We ran HSE06 on substitutional Mo on the Zn site in wurtzite zinc monoselenide (1 in 18) (remark: doubtful: it includes the strain energy of another functional's geometry) and found that its substitution energy E_sub is 3.71 eV.